At the vdW-DF3-opt1 level, CH₂As₄ in Pm (remark: without LO-TO splitting) shows a maximum zone-center phonon frequency (no LO-TO splitting) of 2968 cm-1.

At the r2SCAN level, Cd5 In2 S8 in I-4m2 shows a direction-averaged hole mass mh (harmonic mean) of 0.537 mₑ and a highest Γ-point phonon frequency of the simulation cell of 320.3 cm-1.

According to revTPSS, Ca2 Ir1 N2 Pt1 in Pmmm has a density of states N(E) averaged over approximately EF ± 0.2 eV of 0.299 states/eV per atom.

According to r²SCAN+rVV10, C2 Pb5 Si1 in R3m has a cell volume per atom of 25.1 Å³/atom.

At the MACE-MPA-0 (machine-learned potential) level, Ti3In in I4/mmm (+2% uniaxial strain along [001], other dimensions held) (remark: without LO-TO splitting) shows a maximum zone-center phonon frequency (no LO-TO splitting) of 186 cm-1.

According to HSE06, C1 N2 Ti6 Zr3 in C2/m (remark: without LO-TO splitting) has a maximum zone-center phonon frequency (no LO-TO splitting) of 666 cm-1.

At the PBEsol level, LaInSe2 in Amm2 (remark: without LO-TO splitting) shows a maximum zone-center phonon frequency (no LO-TO splitting) of 194 cm-1.

At the optB88-vdW level, HfTaB2 in Amm2 shows a ΔHf of -0.75 eV per atom.

According to PET-OMat-S (machine-learned potential), Bi1 Hf2 Nb1 in P4/mmm has a cell volume per atom of 21.8 Å³/atom.

According to r2SCAN, Ge2 Ti1 in I4/mmm has a softest optical mode frequency at q = 0 (negative if unstable) of 125.1 cm-1.

According to MEAM (force field), Mo1 Pt2 in Immm (uniaxial strain ε = -1.5% along [100]) has a softest optical mode frequency at q = 0 (negative if unstable) of 84.29 cm-1.

At the r²SCAN+D3(BJ) level, As1 Ga4 In1 Sb4 in R3m shows a calculated electronic band gap of 0.00 eV.